{"compound": "AgHg2GaSeS3", "space_group": "Cm", "method": "PBE0-1/3", "remark": "doubtful: it includes the strain energy of another functional's geometry", "energy of mixing from AgHg2GaSe4 and AgHg2GaS4 in the I-42m structure [meV/atom]": 3.407}